Computed values

the gas-phase reaction Zn(NMe2)2 + NH3 → Zn(NH2)(NMe2) + HNMe2 was studied in transition-state theory on r2SCAN-D4//PBE0-D3(BJ) (remark: not checked against measurements; the saddle lies below the separated products; the barrier from the reactants' complex may be much higher), where its log10 of the rate per molecule in s⁻¹ under 100 Pa of the co-reactant (200 °C) equals 3.2, its log10 of the rate per molecule in s⁻¹ under 100 Pa of the co-reactant (300 °C) equals 3.1 and its log10 of the rate per molecule in s⁻¹ under 100 Pa of the co-reactant (400 °C) equals 3.1.
the gas-phase reaction RuCp(dmpd) + H2 → Ru(dmpd)H + CpH (dmpd: 2,4-dimethylpentadienyl) was studied in transition-state theory on r2SCAN-D4//PBE0-D3(BJ) (remark: not checked against measurements; the saddle lies below the separated products; oxidative addition wasn't searched), where its log10 of the rate per molecule in s⁻¹ under 100 Pa of the co-reactant (200 °C) equals -20.9, its log10 of the rate per molecule in s⁻¹ under 100 Pa of the co-reactant (300 °C) equals -15.5 and its log10 of the rate per molecule in s⁻¹ under 100 Pa of the co-reactant (400 °C) equals -11.7.
the gas-phase reaction ZnI2 + H2S → ZnI(SH) + HI was studied in transition-state theory on PBE0-D3(BJ) (remark: not checked against measurements; the saddle lies below the separated products; the barrier from the reactants' complex may be much higher), where its log10 of the rate per molecule in s⁻¹ under 100 Pa of the co-reactant (200 °C) equals -0.8, its log10 of the rate per molecule in s⁻¹ under 100 Pa of the co-reactant (300 °C) equals 0.1 and its log10 of the rate per molecule in s⁻¹ under 100 Pa of the co-reactant (400 °C) equals 0.7.
the gas-phase reaction Rh(EtCp)(C2H4)2 + H2 → RhH(C2H4)2 + EtCpH was studied in transition-state theory on PBE0-D3(BJ) (remark: not checked against measurements; the saddle lies below the separated products; oxidative addition wasn't searched), where its log10 of the rate per molecule in s⁻¹ under 100 Pa of the co-reactant (200 °C) equals -13.1, its log10 of the rate per molecule in s⁻¹ under 100 Pa of the co-reactant (300 °C) equals -10.1 and its log10 of the rate per molecule in s⁻¹ under 100 Pa of the co-reactant (400 °C) equals -8.0.
the gas-phase reaction TiBr4 + HF → TiFBr3 + HBr was studied in transition-state theory on PBE0-D3(BJ) (remark: not checked against measurements; the barrier from the reactants' complex may be much higher), where its log10 of the rate per molecule in s⁻¹ under 100 Pa of the co-reactant (200 °C) equals -0.1, its log10 of the rate per molecule in s⁻¹ under 100 Pa of the co-reactant (300 °C) equals 0.6 and its log10 of the rate per molecule in s⁻¹ under 100 Pa of the co-reactant (400 °C) equals 1.1.
Within transition-state theory on ωB97M(2)//PBE0-D3(BJ), the gas-phase reaction SiH2Me2 + NH3 → SiHMe2(NH2) + H2 (remark: not checked against measurements; the barrier from the reactants' complex may be much higher) is found to have a log10 of the rate per molecule in s⁻¹ under 100 Pa of the co-reactant (200 °C) of -16.6, a log10 of the rate per molecule in s⁻¹ under 100 Pa of the co-reactant (300 °C) of -13.2 and a log10 of the rate per molecule in s⁻¹ under 100 Pa of the co-reactant (400 °C) of -10.8.
the gas-phase reaction Sb(OEt)3 + HF → SbF(OEt)2 + EtOH was studied in transition-state theory on PBE0-D3(BJ) (remark: not checked against measurements; the reactants first form a complex; the barrier from the reactants' complex may be much higher), where its log10 of the rate per molecule in s⁻¹ under 100 Pa of the co-reactant (200 °C) equals 3.9, its log10 of the rate per molecule in s⁻¹ under 100 Pa of the co-reactant (300 °C) equals 3.6 and its log10 of the rate per molecule in s⁻¹ under 100 Pa of the co-reactant (400 °C) equals 3.4.
Within transition-state theory on r2SCAN-D4//PBE0-D3(BJ), the gas-phase reaction Mg(dmap)2 + H2O → Mg(OH)(dmap) + Hdmap (dmap: 1-dimethylamino-2-propoxo) (remark: not checked against measurements; the saddle lies below the separated products; the reactants first form a complex; the barrier from the reactants' complex may be much higher) is found to have a log10 of the rate per molecule in s⁻¹ under 100 Pa of the co-reactant (200 °C) of 2.4, a log10 of the rate per molecule in s⁻¹ under 100 Pa of the co-reactant (300 °C) of 3.7 and a log10 of the rate per molecule in s⁻¹ under 100 Pa of the co-reactant (400 °C) of 4.7.
Within transition-state theory on ωB97M(2)//PBE0-D3(BJ), the gas-phase reaction In(NMe2)3 + H2O → In(NMe2)2(OH) + HNMe2 (remark: not checked against measurements; the saddle lies below the separated products; the reactants first form a complex; the barrier from the reactants' complex may be much higher) is found to have a log10 of the rate per molecule in s⁻¹ under 100 Pa of the co-reactant (200 °C) of 6.7, a log10 of the rate per molecule in s⁻¹ under 100 Pa of the co-reactant (300 °C) of 5.9 and a log10 of the rate per molecule in s⁻¹ under 100 Pa of the co-reactant (400 °C) of 5.4.
the gas-phase reaction Bi(NEt2)3 + NH3 → Bi(NH2)(NEt2)2 + HNEt2 was studied in transition-state theory on r2SCAN-D4//PBE0-D3(BJ) (remark: not checked against measurements; the barrier from the reactants' complex may be much higher), where its log10 of the rate per molecule in s⁻¹ under 100 Pa of the co-reactant (200 °C) equals -2.8, its log10 of the rate per molecule in s⁻¹ under 100 Pa of the co-reactant (300 °C) equals -2.0 and its log10 of the rate per molecule in s⁻¹ under 100 Pa of the co-reactant (400 °C) equals -1.3.
the gas-phase reaction SiMe(OMe)3 + H2O → SiMe(OH)(OMe)2 + MeOH was studied in transition-state theory on r2SCAN-D4//PBE0-D3(BJ) (remark: not checked against measurements; the barrier from the reactants' complex may be much higher), where its log10 of the rate per molecule in s⁻¹ under 100 Pa of the co-reactant (200 °C) equals -8.3, its log10 of the rate per molecule in s⁻¹ under 100 Pa of the co-reactant (300 °C) equals -6.6 and its log10 of the rate per molecule in s⁻¹ under 100 Pa of the co-reactant (400 °C) equals -5.4.
Within transition-state theory on ωB97M-V//PBE0-D3(BJ), the gas-phase reaction SiH4 + NH3 → SiH3(NH2) + H2 (remark: not checked against measurements; the barrier from the reactants' complex may be much higher) is found to have a log10 of the rate per molecule in s⁻¹ under 100 Pa of the co-reactant (200 °C) of -15.5, a log10 of the rate per molecule in s⁻¹ under 100 Pa of the co-reactant (300 °C) of -12.1 and a log10 of the rate per molecule in s⁻¹ under 100 Pa of the co-reactant (400 °C) of -9.7.
the gas-phase reaction Si(NEt2)4 + H2O → Si(NEt2)3(OH) + HNEt2 was studied in transition-state theory on r2SCAN-D4//PBE0-D3(BJ) (remark: not checked against measurements; the barrier from the reactants' complex may be much higher), where its log10 of the rate per molecule in s⁻¹ under 100 Pa of the co-reactant (200 °C) equals -10.3, its log10 of the rate per molecule in s⁻¹ under 100 Pa of the co-reactant (300 °C) equals -8.2 and its log10 of the rate per molecule in s⁻¹ under 100 Pa of the co-reactant (400 °C) equals -6.7.
the gas-phase reaction Y(EtCp)3 + NH3 → Y(EtCp)2(NH2) + EtCpH was studied in transition-state theory on ωB97M-V//PBE0-D3(BJ) (remark: not checked against measurements; the saddle lies below the separated products; the barrier from the reactants' complex may be much higher), where its log10 of the rate per molecule in s⁻¹ under 100 Pa of the co-reactant (200 °C) equals -5.1, its log10 of the rate per molecule in s⁻¹ under 100 Pa of the co-reactant (300 °C) equals -3.8 and its log10 of the rate per molecule in s⁻¹ under 100 Pa of the co-reactant (400 °C) equals -2.9.
Within transition-state theory on CCSD(T)//PBE0-D3(BJ), the gas-phase reaction SiH3(NMe2) + HF → SiH3F + HNMe2 (remark: not checked against measurements; the barrier from the reactants' complex may be much higher) is found to have a log10 of the rate per molecule in s⁻¹ under 100 Pa of the co-reactant (200 °C) of 0.7, a log10 of the rate per molecule in s⁻¹ under 100 Pa of the co-reactant (300 °C) of 0.9 and a log10 of the rate per molecule in s⁻¹ under 100 Pa of the co-reactant (400 °C) of 1.1.
the gas-phase reaction Mo(thd)3 + H2 → MoH(thd)2 + Hthd (thd: 2,2,6,6-tetramethyl-3,5-heptanedionato) was studied in transition-state theory on r2SCAN-D4//PBE0-D3(BJ) (remark: not checked against measurements; the saddle lies below the separated products; oxidative addition wasn't searched), where its log10 of the rate per molecule in s⁻¹ under 100 Pa of the co-reactant (200 °C) equals -11.6, its log10 of the rate per molecule in s⁻¹ under 100 Pa of the co-reactant (300 °C) equals -8.2 and its log10 of the rate per molecule in s⁻¹ under 100 Pa of the co-reactant (400 °C) equals -6.4.
the gas-phase reaction MnCp2 + NH3 → MnCp(NH2) + CpH was studied in transition-state theory on CCSD(T)//PBE0-D3(BJ) (remark: not checked against measurements; the saddle lies below the separated products; a ground state's spin is unsure; the barrier from the reactants' complex may be much higher), where its log10 of the rate per molecule in s⁻¹ under 100 Pa of the co-reactant (200 °C) equals -6.4, its log10 of the rate per molecule in s⁻¹ under 100 Pa of the co-reactant (300 °C) equals -4.9 and its log10 of the rate per molecule in s⁻¹ under 100 Pa of the co-reactant (400 °C) equals -3.9.
Within transition-state theory on ωB97M-V//PBE0-D3(BJ), the gas-phase reaction Rh(iPr-amd)(cod) + NH3 → Rh(NH2)(cod) + HiPr-amd (cod: 1,5-cyclooctadiene, iPr-amd: N,N'-diisopropylacetamidinato) (remark: not checked against measurements; the saddle lies below the separated products; the barrier from the reactants' complex may be much higher) is found to have a log10 of the rate per molecule in s⁻¹ under 100 Pa of the co-reactant (200 °C) of -5.4, a log10 of the rate per molecule in s⁻¹ under 100 Pa of the co-reactant (300 °C) of -2.7 and a log10 of the rate per molecule in s⁻¹ under 100 Pa of the co-reactant (400 °C) of -0.7.
Within transition-state theory on r2SCAN-D4//PBE0-D3(BJ), the gas-phase reaction Ge2H6 + HF → GeH2(GeH3)F + H2 (remark: not checked against measurements; the barrier from the reactants' complex may be much higher) is found to have a log10 of the rate per molecule in s⁻¹ under 100 Pa of the co-reactant (200 °C) of -11.4, a log10 of the rate per molecule in s⁻¹ under 100 Pa of the co-reactant (300 °C) of -8.7 and a log10 of the rate per molecule in s⁻¹ under 100 Pa of the co-reactant (400 °C) of -6.8.
the gas-phase reaction MoOCl3 + SiH4 → Mo(O)HCl2 + SiH3Cl was studied in transition-state theory on ωB97M(2)//PBE0-D3(BJ) (remark: not checked against measurements), where its log10 of the rate per molecule in s⁻¹ under 100 Pa of the co-reactant (200 °C) equals -3.9, its log10 of the rate per molecule in s⁻¹ under 100 Pa of the co-reactant (300 °C) equals -2.8 and its log10 of the rate per molecule in s⁻¹ under 100 Pa of the co-reactant (400 °C) equals -2.0.
the gas-phase reaction SiH2(NHtBu)2 + NH3 → SiH(NH2)(NHtBu)2 + H2 was studied in transition-state theory on PBE0-D3(BJ) (remark: not checked against measurements; the barrier from the reactants' complex may be much higher), where its log10 of the rate per molecule in s⁻¹ under 100 Pa of the co-reactant (200 °C) equals -12.0, its log10 of the rate per molecule in s⁻¹ under 100 Pa of the co-reactant (300 °C) equals -9.6 and its log10 of the rate per molecule in s⁻¹ under 100 Pa of the co-reactant (400 °C) equals -7.9.
Within transition-state theory on r2SCAN-D4//PBE0-D3(BJ), the gas-phase reaction SiMe3(OEt) + HF → SiMe2F(OEt) + CH4 (remark: not checked against measurements; the barrier from the reactants' complex may be much higher) is found to have a log10 of the rate per molecule in s⁻¹ under 100 Pa of the co-reactant (200 °C) of -10.0, a log10 of the rate per molecule in s⁻¹ under 100 Pa of the co-reactant (300 °C) of -7.8 and a log10 of the rate per molecule in s⁻¹ under 100 Pa of the co-reactant (400 °C) of -6.3.
the gas-phase reaction TaBr5 + HF → TaFBr4 + HBr was studied in transition-state theory on ωB97M-V//PBE0-D3(BJ) (remark: not checked against measurements; the reactants first form a complex; the barrier from the reactants' complex may be much higher), where its log10 of the rate per molecule in s⁻¹ under 100 Pa of the co-reactant (200 °C) equals 2.9, its log10 of the rate per molecule in s⁻¹ under 100 Pa of the co-reactant (300 °C) equals 2.9 and its log10 of the rate per molecule in s⁻¹ under 100 Pa of the co-reactant (400 °C) equals 3.0.
the gas-phase reaction PtMe2(cod) + H2O → PtMe(OH)(cod) + CH4 (cod: 1,5-cyclooctadiene) was studied in transition-state theory on ωB97M-V//PBE0-D3(BJ) (remark: not checked against measurements; the barrier from the reactants' complex may be much higher), where its log10 of the rate per molecule in s⁻¹ under 100 Pa of the co-reactant (200 °C) equals -12.7, its log10 of the rate per molecule in s⁻¹ under 100 Pa of the co-reactant (300 °C) equals -10.1 and its log10 of the rate per molecule in s⁻¹ under 100 Pa of the co-reactant (400 °C) equals -8.2.